DFT results

Within PBEsol, tetragonal Cu2AgNi (space group #119) is found to have a density of states within about 0.2 eV of the Fermi energy of 0.478 states/eV per atom, an avg. Fermi velocity vF of 5.770 10⁵ m/s, a G_VRH of 50.15 GPa, a Young's modulus E in the Hill approximation of 136.7 GPa, a C11 of 194.1 GPa and a C12 of 153.8 GPa.
Within PBEsol+D3(BJ), the (1 0 0) tetragonal SnSiO4 surface (space group #113) (d_slab = 9.1 Å) (remark: doubtful: it includes the strain energy of another functional's geometry) is found to have a surface energy of 1.53 J/m².
A neutral Ni-on-Cu antisite (next to 12 Cu) in Cu7Ni (space group Fm-3m) (32-atom cell) was studied in PBEsol, where its average outward displacement of the defect's nearest neighbors equals -0.011 Å and its maximum atomic displacement in the host lattice equals 0.011 Å.
Within BLYP, the (0 1 0) orthorhombic Nb2SC surface (space group #44) (d_slab = 9.5 Å) is found to have a density of states within about 0.2 eV of the Fermi energy of 0.614 states/eV per atom.
monoclinic WAsBr (space group #6) was studied in r2SCAN+D3(BJ), where its formation energy per atom equals -0.03 eV per atom.
Within r²SCAN, monoclinic Al2GaInSb4 (space group #8) is found to have a shortest interatomic contact of 2.641 Å.
Within PBE, hexagonal GaAl2Mn6MgAs3 (space group #187) is found to have a density of states within about 0.4 eV of the Fermi energy of 0.639 states/eV per atom, a spin polarization around the Fermi energy of -10.59 %, a largest local spin magnetic moment μ_spin of 2.177 Bohr magnetons and a formation energy referenced to the P-6m2 phases of MgMn6Ga3As3 and MgMn6Al3As3 of 2.282 meV/atom.
the (11-20) hexagonal CoRh surface (space group #187) (d_slab = 4.0 Å) was studied in RPBE (remark: doubtful: it includes the strain energy of another functional's geometry), where its surface energy equals 2.28 J/m².
Within PBEsol, rhombohedral ScLuY2O6 (space group #146) is found to have a volume per atom of 14.4 Å^3/atom.
the (1 0 0) tetragonal InSc2YN4 surface (space group #119) (d_slab = 4.6 Å) was studied in LDA, where its calculated E_gap equals 1.03 eV.
Within PET-MAD-S 1.6 (machine-learned potential), the (111) surface of cubic Ag2O (space group Pn-3m) (8.2 Å film) is found to have a surface energy of 0.66 J/m².
Neutral antisite Pd on the Hf sublattice (site 2 of 2) in D024 Pd3Hf (cell size N_atoms = 32) was studied in r²SCAN, where its density of states within about 0.4 eV of the Fermi energy equals 0.265 states/eV per atom.